Task: estimate the r²SCAN on r²SCAN+rVV10 geometries result for a Hf atom (in Cl3Hf; bonded to 3 Cl, and to As of the surface) of the adsorbed product of the step HfCl4 → HfCl3* + Cl* on bare, unpassivated (110) GaAs (coverage 0.74 per nm²) (remark: the product may have lower forms; less sure, as electrons probably drifted into a level that the hole pulls down).
Answer: final-state Bader charge of Hf, including the core-hole charge 1.96 e and extra electrons in the adsorbate's Bader volumes with the core hole relative to the ground state (overestimate of charge transfer) 0.70

Q: What does HSE06 on r²SCAN+rVV10 geometries give for wurtzite Al$_{0.75}$Sc$_{0.25}$N doped with 50% Ga on the cation sites (stress-free, one quasi-random Ga24Sc12Al12N48 cell) (remark: this method missed its lab check)?
A: The theoretical bandgap energy (counting any defect levels) is 4.11 eV.

Q: What does LAK on r²SCAN geometries give for an In atom (neighbours O at 2.04, 2.07, 2.30 and 2.43 Å; nearest metal Zn at 2.80 Å; 1.98 Å from the defect) with the most spin in its sphere at an O vacancy (charge +1; the missing O was bonded to 1 In and 2 Zn; nearest metals Zn at 1.8 Å, In at 2.0 Å, Zn at 2.3 Å, Zn at 3.4 Å and Zn at 3.5 Å) in amorphous In-Zn-O with In:Zn = 1:1 (remark: not checked against measurements; a learned potential made the glass; the isotropic part lacks core polarization; this form is never the stable one in HSE06)?
A: The ¹¹⁵In Fermi contact hyperfine coupling is 3148 MHz, the ¹¹⁵In A-tensor principal value (smallest by absolute value) is 3050 MHz, the principal hyperfine parameter A$_{ii}$ of ¹¹⁵In (second largest in magnitude) is 3057 MHz and the principal ¹¹⁵In hyperfine coupling constant of greatest magnitude is 3338 MHz.

Task: estimate the RPBE//r²SCAN+rVV10 result for the reaction SiH3(g) + Cl* → SiH3Cl(g) (abstraction by a radical) at a surface Si atom on Cl-covered Si(110) (1.25 nm² cell) (remark: r2SCAN+rVV10 missed its lab check on barriers; a barrierless path may exist; includes the strain of a crowded layer).
Answer: activation barrier relative to the adsorbed state 0.07 eV, ΔE‡ measured from the infinitely separated reactants 0.15 eV, activation energy of the reverse reaction starting from the adsorbed products 1.42 eV and maximum uphill energy along the full pathway through desorption, from any state to any later one 0.15 eV

Q: What does r²SCAN+rVV10//rev-vdW-DF2 give for the reaction Al(C2H5)2(Cp)* → Al(C2H5)(Cp)* + C2H5* on Al-terminated Al3Ti(110) (remark: this method puts whole depositions too far uphill)?
A: The surface reaction energy ΔE, each adsorbate in its own cell is -0.36 eV.

Task: estimate the r²SCAN on HSE06 geometries result for the H interstitial adjacent to the H interstitial in magnesium oxide in Fm$\bar{3}$m, No. 225 (charge +1, spin 1/2, about D2h symmetry, nucleus: Mg with 2 H at 1.91 Å and 4 O at 1.95 to 2.07 Å, 2.51 Å from the atom with the most spin, mean of 2 alike) (remark: this charge is never the stable one).
Answer: ²⁵Mg quadrupolar coupling constant C$_Q$ 3.56 MHz and Voronoi atomic spin population ρ 0.021 electrons

Q: What does ωB97M-V//ωB97X-D3(BJ) give for the gas-phase oxidative addition Ru(C2H5)Cp(CO) + HI → RuH(C2H5)CpI(CO) (remark: this method missed its lab check on transition metals' reaction enthalpies; a species has a lower, rearranged form)?
A: The H(products) − H(reactants) at 298 K is -80.1 kJ mol⁻¹, the reaction free energy ΔG at 100 °C and 1 bar is -23.6 kJ mol⁻¹, the reaction free energy ΔG at 200 °C and 1 bar is -8.1 kJ mol⁻¹, the reaction free energy ΔG at 300 °C and 1 bar is 7.3 kJ mol⁻¹ and the reaction free energy ΔG at 400 °C and 1 bar is 22.6 kJ mol⁻¹.

Q: What does PBEsol on HSE06 geometries give for a C vacancy defect in 4H-silicon carbide (4H polytype, charge +1, spin 1/2, on the quasi-cubic site of C, about Cs symmetry, nucleus: Si with 3 C at 1.85 to 1.90 Å, with the most spin) (remark: the isotropic part lacks core polarization)?
A: The ²⁹Si a$_{iso}$ is -149 MHz and the ²⁹Si anisotropic HFCC A$_{aniso}$ (A∥ = A$_{iso}$ + 2A_aniso) is -19.2 MHz.

Q: What does HSE06 give for a Ga vacancy defect adjacent to O at the P position in zinc-blende gallium phosphide in F$\bar{4}$3m, No. 216 (in its lowest form at each charge) (remark: not checked against measurements)?
A: The ΔE^f (q = 0, hydrostatic, ΔV/V$_0$ = -1.5%) is -182 meV, the ΔE^f (q = 0, hydrostatic, ΔV/V$_0$ = +1.5%) is 158 meV, the strain-induced change in formation energy of the defect in charge state 0, most favourable orientation, (001) biaxial strain of -2% is -343 meV, the strain-induced change in formation energy of the defect in charge state 0, most favourable orientation, (001) biaxial strain of +2% is 180 meV, the strain-induced shift in formation energy for the lowest-energy defect orientation, uniaxial stress along [110], -1% strain, q = 0 is -130 meV and the strain-induced shift in formation energy for the lowest-energy defect orientation, uniaxial stress along [110], +1% strain, q = 0 is 4 meV.

Task: estimate the r²SCAN+rVV10 result for the reaction BuNH2 → C4H10N* + H* (by N-H scission; BuNH2 = butylamine) on bare ruthenium(0001) (1.01 nm² cell) (remark: this method missed its lab check on barriers).
Answer: activation energy from the adsorbed state 1.24 eV and transition-state level, with the zero of energy at the separated reactants -0.60 eV

Task: estimate the GGA-PBEsol result for interstitial Mo in Mo3Si in Pm-3n (remark: not checked against measurements; its lowest form is Mo on Si's site plus Si interstitial).
Answer: E$_f$,eff (300 °C, stoichiometric composition) 7.55 eV

Q: What does PBEsol on HSE06 geometries give for the model's 2 O atoms bonded to two Zn and one In in the amorphous InGa3Zn2O8 in a stack of amorphous Al$_2$O$_3$ film on amorphous InGa$_3$Zn$_2$O$_8$ (remark: atoms' shifts narrowly missed their lab check; one small model of the interface)?
A: The avg. initial-state O 1s CLS vs. mean BE in the a-InGa$_3$Zn$_2$O$_8$ interior is -0.64 eV, the minimum O 1s binding-energy shift in the initial-state approximation, referenced to the mean line inside the amorphous InGa$_3$Zn$_2$O$_8$ layer is -0.88 eV and the highest O 1s core-level BE shift excluding final-state effects, referenced to the mean line inside the amorphous InGa$_3$Zn$_2$O$_8$ is -0.41 eV.